surface reaction (CH3)2NNH2_ads → N(CH3)2_ads + NH2_ads on Mo(110) with an O precoverage of 10.7 × 10¹⁴ atoms/cm², 1.12 nm² surface supercell by r2SCAN+rVV10//rev-vdW-DF2 (remark: the same calculation in rev-vdW-DF2 missed its lab check on clean surfaces' barriers; the layer has a lower arrangement that the search missed; any barrier to entering the layer is left out) => ETS relative to the gas-phase reactant -1.29 eV
the reaction HCOOH* → HCOO* + H* on Ru(0001) precovered with 1.3 dmbd per nm², 1.59 nm² cell, dmbd: 2,3-dimethylbutadiene by RPBE//rev-vdW-DF2 (remark: any barrier to entering the layer is left out) => ETS relative to the gas-phase reactant 0.18 eV
the reaction N2H4* → 2 NH2* on Ir(111) precovered with 1.9 (Cp) per nm², 1.61 nm² cell by RPBE//rev-vdW-DF2 (remark: the layer has a lower arrangement that the search missed; any barrier to entering the layer is left out) => ETS relative to the gas-phase reactant 0.11 eV
Rh(hfac)(CO)2* → Rh(hfac)(CO)* + CO* on Rh(211) + 5.6 Al/nm², 1.78 nm² cell, hfac: hexafluoroacetylacetonate by optB88-vdW//rev-vdW-DF2 (remark: the same calculation in rev-vdW-DF2 missed its lab check on clean surfaces' barriers) => ETS relative to the gas-phase reactant -5.30 eV
reaction Ru(Me-amd)2(CO)2* → Ru(Me-amd)(CO)2* + Me-amd* on Al-terminated RuAl(100) precovered with 2.5 CH3 per nm², 1.61 nm² cell, Me-amd: N,N'-dimethylacetamidinate by RPBE//rev-vdW-DF2 (remark: the barrier may be far too high, as the path may not begin at the reactant's lowest pose; any barrier to entering the layer is left out; DFT didn't follow the whole path) => ETS relative to the gas-phase reactant 0.38 eV
SiH2I2* dissociation to SiH2I* and I* on the Ni/Si-terminated NiSi(111) surface at a preadsorbed PF3 coverage of 2.6 nm⁻², 1.16 nm² surface supercell by r2SCAN+rVV10//rev-vdW-DF2 (remark: the same calculation in rev-vdW-DF2 missed its lab check on clean surfaces' barriers; the layer rearranges into a higher form than its reference, and a lower one may exist; any barrier to entering the layer is left out) => ETS relative to the gas-phase reactant 0.14 eV